Calculated properties

With DFT (r2SCAN), we obtain for the (010) Ni8ZnSi2 surface (C2/m) (no spin) an electron work function of 4.86 eV. Calculations on the (0001) Zr5Pb3Sn surface (P63/mcm) with DFT (r2SCAN) yield an electron work function of 3.69 eV. Calculations on the (311) NaLaPb2 surface (P4/mmm) with DFT (LDA) yield an electron work function of 3.24 eV. With DFT (r2SCAN), we obtain for the (001) Sc2Ni5B4 surface (C2/m) (no spin) an electron work function of 3.27 eV. Calculations on the (21-30) Hf3Nb2Ga3 surface (P63/mcm) with DFT (r2SCAN) yield an electron work function of 4.19 eV. With DFT (LDA), we obtain for the (10-10) Ti2ZnC MAX phase surface an electron work function of 3.71 eV. With DFT (r2SCAN), we obtain for the (221) RuCuBe2 surface (P4/mmm) an electron work function of 4.52 eV. Calculations on the (100) Mn5Ga2Si surface (Cmcm) with DFT (r2SCAN) yield an electron work function of 4.67 eV. With r2SCAN+rVV10, we obtain for the (11-23) Sb2AsTe surface (R-3m) an electron work function of 4.37 eV. Calculations on the (105) Zr2Nb2Rh surface (I4/mmm) with DFT (r2SCAN) yield an electron work function of 4.28 eV. Calculations on the (10-13) Ge2Te3 surface (P-31m) with DFT (r2SCAN) yield an electron work function of 4.90 eV. With r2SCAN+rVV10, we obtain for the (130) Mg3Ni2Al9 surface (Immm) (no spin) an electron work function of 4.27 eV.